DFT results

When a substitutional Pd impurity at the Cu site in delafossite CuGaO2 (space group R-3m, No. 166) (Pd doping level: 25%) is calculated with PBEsol+U, the net spin moment of the cell is 1 μB and the largest spin moment on one atom is 0.381 μB. When La3Co3Sb (space group P63/m, No. 176) is calculated with DFT-LDA, the density of states within about 0.4 eV of the Fermi level is 1.251 states/eV per atom, the spin polarisation near the Fermi level is -44.20 % and the largest spin moment on one atom is 1.243 μB. When LaRh2ZnSi (space group P4/nmm, No. 129) is calculated with AM05, the density of states within about 0.4 eV of the Fermi level is 0.453 states/eV per atom. When a substitutional Ti impurity at the Y site in YSc4Hf (space group Amm2, No. 38) (site fraction 1/6) is calculated with HSE06 hybrid DFT (remark: doubtful: it includes the strain energy of another functional's geometry), the substitution energy is 0.3 eV.